With r²SCAN, we obtain for a neutral Cd-on-P antisite in Pt5CdP (P4/mmm) (28-atom cell, from the pure elements) (remark: doubtful) a ΔEf of 3.50 eV. With r²SCAN, we obtain for neutral As_Ca in calcium palladium silver arsenide (Ca2Pd3AgAs4) (P-4m2, tetragonal) (40-atom cell) a DOS within ~0.4 eV of EF of 0.339 states/eV per atom. Calculations on Li2AlGaTe2Se2 (P1, triclinic) with PBE0 (remark: doubtful: it includes the strain energy of another functional's geometry) yield a ΔH_mix relative to Li2AlGaTe4 (Pc) and Li2AlGaSe4 (Pc) of 15.48 meV per atom. With r2SCAN+D3(BJ)-ATM, we obtain for O_C in AlNbCN (P3m1, trigonal) (1 in 9) a DOS within ~0.4 eV of EF of 0.383 states/eV per atom. With EV93, we obtain for Fe5Si (P-3m1) a DOS within ~0.2 eV of EF of 0.723 states/eV per atom, an electron spin polarization in an energy window around EF of -19.54 % and a largest atomic spin magnetic moment of 2.406 Bohr magnetons. With HSE06, we obtain for a (11-20)-oriented surface of barium gold germanide (BaAuGe) (P-6m2, hexagonal) (11.1 Å film) a calculated band gap of 0.00 eV. Calculations on neutral V_La in La-Pd-Zn compound La2Pd6Zn (P-3m1, trigonal) (27-atom cell, from the pure elements) with r2SCAN+SOC (remark: doubtful: it includes the strain energy of another functional's geometry) yield a ΔEf of 5.15 eV. Calculations on the (10-10) surface of LaCuIn (P-62m) (6.4 Å film) with r2SCAN+SOC yield an E_vac − EF of 2.66 eV. Calculations on Zr_Ti in B19 TiPt (Pmma, orthorhombic) (6.25% Zr) with r²SCAN yield a DOS within ~0.4 eV of EF of 0.868 states/eV per atom. Calculations on Co substituting for Au in NbAu2 (P6/mmm) (1 in 18) with v2-sregTM yield a DOS within ~0.4 eV of EF of 0.401 states/eV per atom. Calculations on the Cs-Rb-Ca-Bi compound CsRbCa2Bi2 (P4mm, tetragonal) with LDA yield a VRH shear modulus G of 9.33 GPa, a VRH-averaged elastic modulus E of 24.15 GPa, a C11 of 38.37 GPa, a C12 of 6.35 GPa, a C13 of 13.97 GPa and a C33 of 30.88 GPa. With PBEsol+U, we obtain for a (100)-oriented surface of nickel tantalum oxide (NiTaO4) (I41md, tetragonal) (9.8 Å film) a net magnetic moment μ of 0.17 Bohr magnetons per atom. Calculations on a (100)-oriented surface of Pt-In compound PtIn5 (I4/mcm, tetragonal) (3.5 Å film) with r²SCAN yield an E_vac − EF of 4.01 eV. Calculations on the Nb-W-Mo compound NbW4Mo (P3m1, trigonal) with PET-OMAD-S (machine-learned potential) yield a VRH shear modulus G of 101.2 GPa, a VRH-averaged elastic modulus E of 269.4 GPa, a C11 of 398.3 GPa, a C12 of 197.2 GPa, a C13 of 200.7 GPa and a C33 of 394.0 GPa. Calculations on BaSrRh6Zn4 (P6/mmm) with PBEsol yield a bulk elastic modulus of 128 GPa. Calculations on Sb_Ta in tantalum tungsten nitride (TaWN) (P4/nmm, tetragonal) (1 in 8) with PET-MAD-S 1.6 (machine-learned potential) yield an energy of substitution of 5.21 eV.